First-principles data

We ran LAK on r2SCAN geometries on an O atom (bonded to 1 Ga and 2 Zn; 3.01 Å from the defect) at an O vacancy holding one H (charge -1; as H on metal; the missing O was bonded to 1 In, 1 Ga and 1 Zn; nearest metals Zn at 1.8 Å, In at 2.3 Å, Ga at 2.8 Å, Zn at 3.2 Å and Ga at 3.5 Å) in amorphous oxide with a metal composition of In:Ga:Zn = 1:3:2 (remark: such values missed their lab check; a learned potential made the glass; metals trap two of the electrons, and in HSE06 such forms are almost never as stable as charge +1; includes a lasting rearrangement of the glass) and found that its C_Q(¹⁷O) is 4.13 MHz.